[r2SCAN+U] CuO [#84]: largest site-resolved magnetic moment = 0.66 μB, saturation magnetisation μ_0M_s = 0.00 T, E(lowest non-FM order) − E(FM) = -34 meV per magnetic atom; vs expt.: CuO (C2/c): ordered moment = 0.65 μB (for Cu)
[HSE06] ZnMnO2 [#122]: largest site-resolved magnetic moment = 4.02 μB, saturation magnetisation μ_0M_s = 0.00 T, E(lowest non-FM order) − E(FM) = -113 meV per magnetic atom
[r2SCAN+U] CdNiPd3O8 [R-3m]: largest site-resolved magnetic moment = 1.70 μB, saturation magnetisation μ_0M_s = 0.00 T, E(lowest non-FM order) − E(FM) = -9 meV per magnetic atom
[r²SCAN] Fe3GaB4 [#47]: largest site-resolved magnetic moment = 2.30 μB, saturation magnetisation μ_0M_s = 0.92 T, spin polarization ratio at the Fermi energy (absolute value) = 2 %, E(lowest non-FM order) − E(FM) = 19 meV per magnetic atom
[r²SCAN] FeWN2 [#186]: largest site-resolved magnetic moment = 3.43 μB, saturation magnetisation μ_0M_s = 0.00 T, spin polarization ratio at the Fermi energy (absolute value) = 0.00 %, E(lowest non-FM order) − E(FM) = -4 meV per magnetic atom
[r²SCAN] Co2Pt6B [#225]: largest site-resolved magnetic moment = 2.46 μB, saturation magnetisation μ_0M_s = 0.00 T, spin polarization ratio at the Fermi energy (absolute value) = 0.00 %, E(lowest non-FM order) − E(FM) = -11 meV per magnetic atom
[r²SCAN] ScV2N [#129]: largest site-resolved magnetic moment = 1.22 μB, saturation magnetisation μ_0M_s = 0.00 T, spin polarization ratio at the Fermi energy (absolute value) = 0.00 %
[r²SCAN] Co3AlB [#221] (remark: the magnetic order is undecided): largest site-resolved magnetic moment = 1.04 μB, saturation magnetisation μ_0M_s = 0.00 T, spin polarization ratio at the Fermi energy (absolute value) = 0.00 %, E(lowest non-FM order) − E(FM) = -4 meV per magnetic atom
[r2SCAN+U] LuY8Mn7O24 [#2]: largest site-resolved magnetic moment = 3.39 μB, saturation magnetisation μ_0M_s = 0.70 T, E(lowest non-FM order) − E(FM) = 6 meV per magnetic atom
[r²SCAN] Sc7As3Se [#129] (remark: the magnetic order is undecided): largest site-resolved magnetic moment = 0.34 μB, saturation magnetisation μ_0M_s = 0.07 T, spin polarization ratio at the Fermi energy (absolute value) = 22 %, E(lowest non-FM order) − E(FM) = 0.0 meV per magnetic atom
[r²SCAN] ScFe2Ge [I4/mmm]: largest site-resolved magnetic moment = 2.80 μB, saturation magnetisation μ_0M_s = 0.96 T, spin polarization ratio at the Fermi energy (absolute value) = 78 %, E(lowest non-FM order) − E(FM) = 14 meV per magnetic atom
[HSE06] CaMn3GaAl7Te16 [#1]: largest site-resolved magnetic moment = 4.52 μB, saturation magnetisation μ_0M_s = 0.00 T
[r2SCANh] Ba7AgNb16O48 [Pm] (remark: the magnetic order is undecided): largest site-resolved magnetic moment = 0.48 μB, saturation magnetisation μ_0M_s = 0.01 T
[r²SCAN] Ru2NbO6 [Cmmm] (remark: the magnetic order is undecided): largest site-resolved magnetic moment = 0.68 μB, saturation magnetisation μ_0M_s = 0.00 T, spin polarization ratio at the Fermi energy (absolute value) = 0.00 %
[r²SCAN] SrZrVGeO [#129]: largest site-resolved magnetic moment = 1.38 μB, saturation magnetisation μ_0M_s = 0.00 T, spin polarization ratio at the Fermi energy (absolute value) = 0.00 %, E(lowest non-FM order) − E(FM) = -61 meV per magnetic atom
[r²SCAN] Cr4C3 [#65]: largest site-resolved magnetic moment = 1.64 μB, saturation magnetisation μ_0M_s = 0.00 T, E(lowest non-FM order) − E(FM) = -124 meV per magnetic atom
[r2SCAN+U] BaCoGeO4 [P63] (remark: the magnetic order is undecided): largest site-resolved magnetic moment = 2.49 μB, saturation magnetisation μ_0M_s = 0.00 T, E(lowest non-FM order) − E(FM) = -1.3 meV per magnetic atom
[r²SCAN] BaBe13 [#147]: largest site-resolved magnetic moment = 0.05 μB, saturation magnetisation μ_0M_s = 0.01 T, spin polarization ratio at the Fermi energy (absolute value) = 9 %
[PBEsol] ZrFe24Ni23 [#69]: largest site-resolved magnetic moment = 2.54 μB, saturation magnetisation μ_0M_s = 1.63 T, spin polarization ratio at the Fermi energy (absolute value) = 30 %, E(lowest non-FM order) − E(FM) = 57 meV per magnetic atom
[r²SCAN] Ca6Zr7Tc(BO3)14 [R-3] (remark: the magnetic order is undecided): largest site-resolved magnetic moment = 3.64 μB, saturation magnetisation μ_0M_s = 0.07 T, E(lowest non-FM order) − E(FM) = -1 meV per magnetic atom
[r2SCAN+rVV10] Ba7Ga3 [#186]: largest site-resolved magnetic moment = 0.41 μB, saturation magnetisation μ_0M_s = 0.07 T, spin polarization ratio at the Fermi energy (absolute value) = 67 %
[revTPSS] Yb3InO [#221]: largest site-resolved magnetic moment = 0.25 μB, saturation magnetisation μ_0M_s = 0.10 T, spin polarization ratio at the Fermi energy (absolute value) = 91 %, E(lowest non-FM order) − E(FM) = 9 meV per magnetic atom
[r2SCAN+rVV10] Lu3Pd [Pnma] (remark: the magnetic order is undecided): largest site-resolved magnetic moment = 0.05 μB, saturation magnetisation μ_0M_s = 0.06 T, spin polarization ratio at the Fermi energy (absolute value) = 2 %, E(lowest non-FM order) − E(FM) = 4 meV per magnetic atom
[r²SCAN] Ni3CuO [#221]: largest site-resolved magnetic moment = 0.36 μB, saturation magnetisation μ_0M_s = 0.00 T, spin polarization ratio at the Fermi energy (absolute value) = 0.00 %, E(lowest non-FM order) − E(FM) = -6 meV per magnetic atom